{"formula": "unsupported 8-cation-layer (011) slab cleaved from ferroelectric o-ZrO₂ (Pca21)", "case": "bulk P ∥ c, 1×2 cell, 3 × [F⁻(ads) on the +P face, substitutional F_O on the −P face] per 76 Å² cell", "xc": "one-shot HSE06 on r2SCAN+rVV10 orbitals and geometries", "remark": "not checked against measurements", "bulk energy of the parent phase with respect to monoclinic P21/c bulk [meV per cation]": 62.4}
{"formula": "unsupported 6-cation-layer HfO₂ (001) slab cleaved from the tetragonal P42/nmc phase", "case": "hkl in the 3.6 × 3.6 × 5.2 Å cell setting, O → 2 F substitution at a coverage of 2 per 25 Å² on each surface", "xc": "PBEsol on r2SCAN+rVV10 geometries", "remark": "not checked against measurements", "bulk energy of the parent phase with respect to monoclinic P21/c bulk [meV per cation]": 134.8}